Simulation summary

MnFe2Co (P4mm), (110) surface, 3.9 Å film by DFT (LDA) => net magnetization 2.73 Bohr magnetons per atom